Formula & Symmetry & Theory & Lowest Γ-point phonon frequency excluding acoustic modes (imaginary reported as negative) [cm^-1] \\
\hline
Mg3Ir2RhIn3 & No. 189 & DFT-PBEsol & 68.94 \\